Simulation summary

compound; space group; case; method; result
Ba4ZnO(110) slab; Cmcm; -; r2SCAN; work function 2.30 eV
ScHf2TaCo4Sb4; P-42m; -; r2SCAN; computed band gap 1.11 eV
Sc4SbS3; P6_3/mmc; -; r2SCAN; magnetic moment 0.00 μB per atom
Sr2YS3; C2/m; -; r2SCAN+rVV10; "density 4.06 g/cm³; energy above competing phases 37 meV/atom; cohesive energy 5.30 eV/atom; states at Fermi level 0.29 per eV per atom"
(NH4)2Cd4ClF9; P2_1/m; -; r2SCAN; formation energy -1.61 eV per atom
SrPbSe2; R-3m; point defect V_Pb[0], Pb-rich; r2SCAN+rVV10; formation energy 3.11 eV
MgZnAl2GeTe3; Pc; carriers: holes; HSE06 with spin-orbit coupling where it matters, at 300 K; density-of-states mass of the holes in HSE06 0.47 mₑ
InTi3S6; C2/m; -; r2SCAN+rVV10; "shear modulus 33 GPa; Young's modulus 76 GPa"
AuVO3; Imma; -; r2SCAN; "density 5.86 g/cm³; cohesive energy 5.00 eV/atom"
NaBa4AgAs2Te2(011) slab; Pmmn; -; r2SCAN+rVV10; surface energy 0.57 J/m²
MgHf4Nb6Pb4C8; P2/m; -; r2SCAN; "shear modulus 70 GPa; Young's modulus 178 GPa"
Pt8Pb; P-3m1; no spin; r2SCAN; bulk modulus 227 GPa
Ni3Sb; Pm-3m; (111) surface; r2SCAN; adsorption energy of whole H2S in r2SCAN -0.31 eV
Th4MnFe3Si4; P-42m; -; r2SCAN; "density 8.96 g/cm³; energy above competing phases 33 meV/atom; cohesive energy 5.47 eV/atom; states at Fermi level 0.52 per eV per atom"
TiRu7O16; Immm; -; r2SCAN; "density 6.65 g/cm³; energy above competing phases 22 meV/atom; cohesive energy 5.36 eV/atom; states at Fermi level 0.31 per eV per atom"
K2ZnTe2; P4_2/mcm; -; r2SCAN+rVV10; bulk modulus 20 GPa